Computed values

1. cubic NbRu2Al (Fm-3m, no. 225): DFT-r2SCAN density of states within about 0.4 eV of the Fermi energy 0.072 states/eV per atom